{"compound": "tetragonal Tc2GaAlGeSi", "space_group": "P4mm, No. 99", "method": "HSEsol", "remark": "without LO-TO splitting", "maximum zone-center phonon frequency (no LO-TO splitting) [cm-1]": 435}